DFT results

According to HSE06, a Tc substitutional on Zr in monoclinic zirconium dioxide [P21/c, monoclinic] (charge 0, spin 3/2, about C1 symmetry, nucleus: Zr with 7 O at 2.06 to 2.29 Å, 3.36 Å from the atom with the most spin) (remark: hardly checked against measurements for such a metal; the isotropic part lacks core polarization) has an anisotropic component (A∥ − A_iso)/2 of the ⁹¹Zr hyperfine tensor of -0.48 MHz.